At the transition-state theory on rev-vdW-DF2//r2SCAN+rVV10 level, the reaction O-[C3H7Cl2Si]* + MoO2Cl2 → O-MoOCl2(O[C3H7Cl2Si])* at a full inhibitor layer of trichloro(propyl)silane (bound by Si(nPr)Cl3 + H* → SiC3H7Cl2* + HCl; 2.7 per nm²) on amorphous Al2O3 with 7.2 OH per nm² (1.11 nm² cell, gas at 10 Pa) (remark: not checked against measurements; an unconfirmed saddle; one patch of a glass that a learned potential made; the product can fall back, so it assumes a further step that takes 1 s; the slab has a lower form; with estimated vibrations) shows a log10 of net reaction events per site per second at 250 °C, disregarding competing reactions of -7.4, a log10 of net reaction events per site per second at 400 °C, disregarding competing reactions of -8.9 and a log10 of net reaction events per site per second at 550 °C, disregarding competing reactions of -9.8.